First-principles data

monoclinic Ga2PAs [No. 11], neutral vacant Ga site (next to 1 As, 1 Ga and 2 P), 32-atom host supercell, chemical potentials taken from the elemental phases | r2SCAN (remark: doubtful) | E_f 2.79 eV
trigonal Ta5VC3 [No. 156], neutral antisite vanadium on the Ta sublattice (site 3 of 5), 36-atom host supercell, chemical potentials taken from the elemental phases | r²SCAN+SOC (remark: doubtful: it includes the strain energy of another functional's geometry) | E_f 0.46 eV
monoclinic Zn2SeTe [No. 8], neutral Li at an interstitial site, 36-atom host supercell, chemical potentials taken from the elemental phases | PBEsol (remark: doubtful) | E_f 0.11 eV
orthorhombic Ba4Ag3Ga [No. 25], neutral vacant Ba site (next to 3 Ag and 4 Ga), 32-atom host supercell, chemical potentials taken from the elemental phases | BLYP (remark: doubtful: it includes the strain energy of another functional's geometry) | E_f 1.60 eV
triclinic Ta5Cu4Ge4 [No. 2], neutral N at an interstitial site, 26-atom host supercell, chemical potentials taken from the elemental phases | r2SCAN | E_f -0.39 eV
monoclinic Mo10Si5P [No. 5], neutral vacant Si site (next to 10 Mo), 32-atom host supercell, chemical potentials taken from the elemental phases | r²SCAN+D3(BJ)-ATM | E_f 3.02 eV
hexagonal YCuAl [No. 189], neutral vacant Cu site (next to 3 Al and 6 Y), 27-atom host supercell, chemical potentials taken from the elemental phases | PBEsol | E_f 1.07 eV
trigonal Al3NP2 [No. 156], neutral vacant N site (4-fold site), 36-atom host supercell, chemical potentials taken from the elemental phases | PBEsol (remark: doubtful) | E_f 3.11 eV
trigonal Cd5ZnSe6 [No. 156], neutral vacant Se site (site 1 of 6), 36-atom host supercell, chemical potentials taken from the elemental phases | PET-MAD-S 1.6 (machine-learned potential) | E_f 3.02 eV
triclinic La3Ga3Al [No. 2], neutral vacant Al site, 28-atom host supercell, chemical potentials taken from the elemental phases | r2SCAN | E_f 1.53 eV
monoclinic Na2MgZrSe4 [No. 10], neutral vacant Se site (next to 2 Mg, 3 Na and 1 Zr), 32-atom host supercell, chemical potentials taken from the elemental phases | PBEsol | E_f 2.81 eV
tetragonal La5Ga2Sn [No. 140], neutral antisite Ga on the La sublattice (14-fold site), 32-atom host supercell, chemical potentials taken from the elemental phases | MS0 (remark: doubtful: it includes the strain energy of another functional's geometry) | E_f 0.42 eV
tetragonal RuNi6Zn [No. 123], neutral antisite Ru on the Zn sublattice, 32-atom host supercell, chemical potentials taken from the elemental phases | r²SCAN+rVV10 (remark: doubtful: it includes the strain energy of another functional's geometry) | E_f -0.58 eV
rhombohedral MgPt3O8 [No. 166], neutral antisite Pt on the Mg sublattice, 48-atom host supercell, chemical potentials taken from the elemental phases | r²SCAN+D3(BJ)-ATM | E_f 3.37 eV
Ag6Cu [I4/mmm], neutral Cu-on-Ag antisite (site 2 of 3), 35-atom cell, Cu-rich | SOGGA11 (remark: doubtful: it includes the strain energy of another functional's geometry) | E_f 0.14 eV
cubic SiO2 [No. 229], neutral vacant O site (site 1 of 2), 24-atom host supercell, Si-rich regime | vdW-DF2 | E_f 1.51 eV
tetragonal TiCu3Zn4 [No. 123], neutral antisite Zn on the Ti sublattice, 32-atom host supercell, chemical potentials taken from the elemental phases | HSE06 (remark: doubtful: it includes the strain energy of another functional's geometry) | E_f 0.16 eV
Y2CrPt3Si4 [P-4m2], neutral Pt-on-Si antisite (site 1 of 3), 30-atom cell, from the pure elements | PET-OMat-S (machine-learned potential) | E_f 0.96 eV
tetragonal CsRbLi2Se2 [No. 99], neutral vacant Se site (site 2 of 2), 48-atom host supercell, chemical potentials taken from the elemental phases | PBEsol | E_f 4.41 eV
rhombohedral KNa2Au3P2 [No. 166], neutral vacant P site, 32-atom host supercell, chemical potentials taken from the elemental phases | r2SCAN (remark: doubtful) | E_f 1.95 eV
CaAu10Cu2 [P-1], neutral Au-on-Cu antisite, 26-atom cell, from the pure elements | HSE06 (remark: doubtful: it includes the strain energy of another functional's geometry) | E_f 0.27 eV
tetragonal CaLaPd5As2 [No. 123], neutral vacant Ca site, 36-atom host supercell, chemical potentials taken from the elemental phases | HSE06 (remark: doubtful: it includes the strain energy of another functional's geometry) | E_f 3.73 eV
orthorhombic GaAl3Sb4 [No. 38], neutral Sb self-interstitial, 32-atom host supercell, chemical potentials taken from the elemental phases | PBEsol | E_f 2.40 eV
monoclinic ZrNbSe2Te2 [No. 10], neutral vacant Te site, 24-atom host supercell, chemical potentials taken from the elemental phases | r²SCAN+D3(BJ) | E_f 2.38 eV